Q: What does DFT-HSE06 give for an O vacancy near the interface of amorphous Al2O3 on amorphous SiO2 (3.2 Å into the amorphous Al2O3 from interface 2, at a site bonded to 3 Al) (remark: one site in one model; this method missed its lab check)?
A: The isotropic 27Al hyperfine parameter at the most spin-polarized atom in charge state +1 is 1047.3 MHz.

Task: estimate the r2SCAN+rVV10 result for polar orthorhombic (Pca21) ZrO2 with Al on 12.5% of the cation sites and compensating vacancies on 3.12% of the O sites, with the dopants filling adjacent cation planes in turn, normal to the polar phase's c axis (stress-free, Zr28Al4O62 cell, uniform polarization reversal with oxygen crossing the cation planes, through Pbcm) (remark: the polar phase is strongly distorted).
Answer: volume per cation site at the transition state 32.67 Å³ and computed electronic band gap (at the transition state) 4.1 eV